Calculated properties

crystal  space group  theory  average distance from Bi to its 6 nearest neighbors [angstrom]  average distance from Sb to its 6 nearest neighbors [angstrom]
monoclinic BiSbSe₃  Cm, monoclinic  HSE06+D3  2.943  2.890